| Formula | Space group | Case | Functional | Remark | Result |
|---|---|---|---|---|---|
| platinum dialuminide (PtAl2) | Fm-3m, No. 225 | fluorite lattice, [100] tensile loading under constant 8 GPa hydrostatic confinement, all other strains free to relax, stress and strain as increments from the hydrostatic preload | r²SCAN | past the first instability in r2SCAN | transverse strain ε_[010] under an applied tensile strain of 10% -3.9 %; transverse strain ε_[010] under an applied tensile strain of 12.5% -4.9 %; transverse strain ε_[010] under an applied tensile strain of 15% -5.8 %; transverse strain ε_[010] under an applied tensile strain of 17.5% -6.6 %; transverse strain ε_[010] under an applied tensile strain of 20% -7.4 %; transverse strain ε_[010] under an applied tensile strain of 22.5% -8.1 % |
| ruthenium (Ru) | P6_3/mmc, No. 194 | periodically ordered alloy containing 1 Ir_Ru per 16 Ru lattice sites, charge-neutral Ru15Ir cell with P-6m2 symmetry, under [0001] uniaxial tensile stress, remaining stresses zero | r²SCAN | - | transverse strain ε_[2-1-10] under an applied tensile strain of 1% -0.2 %; transverse strain ε_[2-1-10] under an applied tensile strain of 2.5% -0.5 %; transverse strain ε_[2-1-10] under an applied tensile strain of 5% -1.0 %; transverse strain ε_[2-1-10] under an applied tensile strain of 7.5% -1.3 %; transverse strain ε_[2-1-10] under an applied tensile strain of 8.8% -1.5 %; transverse strain ε_[2-1-10] under an applied tensile strain of 10% -1.7 % |
| aluminum arsenide (AlAs) | F-43m, No. 216 | relaxed [111] tensile loading at a fixed hydrostatic pressure of 8 GPa, with the pressurized crystal as the stress and strain reference | r²SCAN | - | strain perpendicular to both the pulling direction and [1-10] at 15% axial extension -2.9 %; strain perpendicular to both the pulling direction and [1-10] at 17.5% axial extension -3.1 %; strain perpendicular to both the pulling direction and [1-10] at 20% axial extension -3.3 %; strain perpendicular to both the pulling direction and [1-10] at 22.5% axial extension -3.3 %; strain perpendicular to both the pulling direction and [1-10] at 25% axial extension -3.3 % |
| Mo | Im-3m | ordered alloy with Ti on 1 of 16 Mo sites, neutral Mo15Ti cell of symmetry Pm-3m, in tension along [100], other stresses relaxed | r²SCAN | - | transverse strain ε_[010] under an applied tensile strain of 1% -0.3 %; transverse strain ε_[010] under an applied tensile strain of 2.5% -0.6 %; transverse strain ε_[010] under an applied tensile strain of 5% -1.3 %; transverse strain ε_[010] under an applied tensile strain of 7.5% -1.8 %; transverse strain ε_[010] under an applied tensile strain of 10% -2.4 %; transverse strain ε_[010] under an applied tensile strain of 12.5% -3.2 % |